At the r²SCAN+rVV10 level, AlInTe2 (C2/c) shows a D_calc of 4.98 g cm⁻³, an energy above the convex hull of competing phases of 50 meV per atom and a cohesion energy of 3.25 eV atom⁻¹. According to r²SCAN+rVV10, Mg4Zn4P12ON24 (P-43m) has a computed E_g of 3.25 eV. At the r2SCAN meta-GGA level, NbNa3O4 (P2/c) shows an electron self-trapping energy of 0.82 eV, a separation between the self-trapped electron level and the bottom of the conduction band of 2.00 eV and an energy level below the CBM of an electron self-trapped on Nb of 2.00 eV. At the HSEsol level, Mg6Zn16InGaTe24 (P1) (no spin) shows an atomic volume of 29.6 Å³/atom. At the r2SCAN meta-GGA level, Ca3PbS4 (P21/m) shows a formation energy from the elements of -2.00 eV atom⁻¹. At the HSE06 hybrid DFT level, Li3Ba5Ag2Te5F5 (P-4) shows an atomic volume of 24.9 Å³/atom. According to r²SCAN+U+rVV10, the (110) surface plane of Cu2PoO4 (I4_1/a) has a γ_surf of 1.37 J/m2. At the r2SCAN meta-GGA level, Zn7HfPO4N5 (Cc) shows a formation energy from the elements of -1.13 eV atom⁻¹. According to G0W0@r²SCAN, with spin-orbit coupling where it matters, averaged at 300 K, over all directions, AlBeAgTe3 (Cc) (start: r²SCAN, carriers: holes) has an average hole effective mass (G0W0) of 0.66 m_0. According to r2SCAN meta-GGA, Sc2Si2O7 (P4_32_12) has an electronic dielectric permittivity ε_el (r2SCAN meta-GGA) of 3.58. At the DFT-LDA level, L12 SnPt3 (Pm-3m) shows a magnetization M of 0.00 μB per atom. At the DD-r²SCANH with spin-orbit coupling level, PbSnI6 (P-3m1) shows a computed E_g of 2.46 eV. According to HSE06 with spin-orbit coupling, SrSnTe2 (R-3m) has a computed E_g of 1.48 eV. At the HSE06 hybrid DFT level, Mg3SiO (C2/c) shows a computed E_g of 1.11 eV. At the r²SCAN+U level, inverse spinel Al2NiO4 (Imma) shows a compression modulus of 208 GPa. At the r²SCAN+U level, NiYSb2 (P4/nmm) shows a modulus of rigidity (G) of 33 GPa and a Young's modulus of 87 GPa. At the r²SCAN+rVV10 level, the (110) surface plane of PbCaS2 (P4/mmm) shows an ionization potential (IP) of 4.17 eV. At the r2SCAN meta-GGA level, tetragonal Ni2BaAs2 (I4/mmm) shows a D_calc of 6.68 g cm⁻³, an energy above the convex hull of competing phases of -7 meV per atom, a cohesion energy of 4.16 eV atom⁻¹ and a Fermi-level density of states of 0.70 per eV per atom. At the r2SCAN meta-GGA level, Pb2InCu (Cmcm) shows a formation energy from the elements of 0.04 eV atom⁻¹. According to r2SCAN meta-GGA, HgMgSe2 (R-3m) has a magnetization M of 0.00 μB per atom. According to r2SCAN meta-GGA, a N interstitial (N_i) in AlY10Ge5 (Amm2) has a binding energy for single-N insertion of 3.51 eV, an excess volume of the cell with one added N atom over the pristine cell of -6.1 Å^3 and a M_tot(host cell + one N atom) − M_tot(host cell) of 0.00 μ_B. At the derived from HSE06, and from the study of self-trapping (r²SCAN+rVV10, with the carrier's self-interaction removed), with any spin-orbit correction level, CsTeO3F (P2_1/c) shows a computed separation of the self-trapped hole level from the CBM (any SOC correction included in the gap) of 1.88 eV. According to r2SCAN meta-GGA, Sn3CaF12 (P1) has a formation energy from the elements of -2.95 eV atom⁻¹. At the r²SCAN+U level, RhFe2BO6 (P2_12_12_1) shows an atomic volume of 9.7 Å³/atom. At the r2SCAN meta-GGA level, Zr5U4C9 (C2/m) shows a maximum local magnetic moment of 0.75 μ_B, a spontaneous magnetization of 0.00 T and a magnitude of the spin polarisation P at the Fermi energy of 0.00 %. According to r²SCAN+D4, ScO(IO3) (Pnma) has an atomic volume of 15.6 Å³/atom. At the r2SCAN meta-GGA level, FeTiSb (F-43m) shows a formation energy from the elements of -0.36 eV atom⁻¹. At the r2SCAN meta-GGA level, NbTiB2 (Cmcm) shows a computed E_g of 0.00 eV. According to an optimally tuned hybrid (PBE-based, with a spin-orbit correction), Ca8Sr3Ba5Si8 (P4mm) has a computed direct–fundamental bandgap difference (optimally tuned hybrid functional) of 0.00 eV. At the G0W0@r²SCAN (with r²SCAN's spin-orbit coupling added) level, MgZnS2 (I-42d) shows a computed minimum direct band gap (G0W0+SOC) of 4.56 eV and a computed energy of the minimum direct gap above E_g in G₀W₀ with SO coupling of 0.00 eV. At the HSE06 hybrid DFT level, sulvanite-type TaCu3S4 shows an atomic volume of 21.7 Å³/atom. At the r2SCAN meta-GGA level, the (001) surface plane of AuRuV2 (P4/nmm) shows a work function Φ of 4.36 eV.